First-principles data

## EuCoOS (P6$_{3}$mc, No. 186), at T = 300 K
r2SCAN results
percentage ratio of third-order to harmonic forces under classical thermal sampling: 22
percentage contribution of four-phonon processes to the scattering of heat-carrying phonons: 10
wave-like tunneling share of κ$_{L}$ in percent: 0.00

## CdGaON (Pca2$_{1}$, No. 29)
r2SCAN results
remark: signs depend on the cell's orientation
linear electrooptic coefficient r33 (ionic term): -0.09 pm/V
linear electrooptic coefficient r13 (ionic term): -1.76 pm/V
linear electrooptic coefficient r42 (ionic term): -0.44 pm/V
linear electrooptic coefficient r51 (ionic term): -0.93 pm/V
linear electrooptic coefficient r23 (ionic term): -0.74 pm/V

## Ca2PF (Pmmn)
r2SCAN results
root-mean-square displacement of Ca along one axis at 0 K: 0.051 angstrom
root-mean-square displacement of P along one axis at 0 K: 0.053 angstrom
root-mean-square displacement of F along one axis at 0 K: 0.065 angstrom

## vacancy-ordered double perovskite Cs2WCl6 (Fm-3m)
r2SCAN+U+rVV10 results
root-mean-square displacement of Cs along one axis at 298 K: 0.159 angstrom
root-mean-square displacement of W along one axis at 298 K: 0.132 angstrom
root-mean-square displacement of Cl along one axis at 298 K: 0.158 angstrom

## MnV$_{3}$O$_{8}$ (Cm, No. 8)
r2SCAN+U results
centroid of the Mn-projected phonon DOS: 258 cm-1
centroid of the V-projected phonon DOS: 327 cm-1
centroid of the O-projected phonon DOS: 421 cm-1

## Ca2RuSbO6 (P21/c), at a temperature of 300 K
r2SCAN results
κ$_{ph}$: 6.8 W/mK
isotope-pure lattice thermal conductivity (LTC): 6.8 W/mK
lattice thermal conductivity at a crystallite size of 100 nm: 4.7 W/mK
thermal diffusivity due to phonons: 2.5 mm²/s
C$_{V}$ per unit volume: 2.75 MJ/(m³ K)
specific-heat-weighted anharmonic phonon linewidth in percent of frequency: 1.7

## Mn2In2O7 (Fd-3m)
r2SCAN+U and HSE06 results
static dielectric constant: 20

## MgRu$_{6}$P$_{4}$ (P$\bar{6}$m2, No. 187)
r2SCAN results
free-carrier plasma frequency: 3.4 eV
Fermi-surface rms of the electron group velocity: 0.39 ×10⁶ m/s
N(E$_{F}$) for both spins: 0.38 per eV per atom
Eliashberg coupling constant λ: 0.41
transport electron-phonon coupling constant: 0.44
λ$_{tr}$-weighted median phonon energy: 17 meV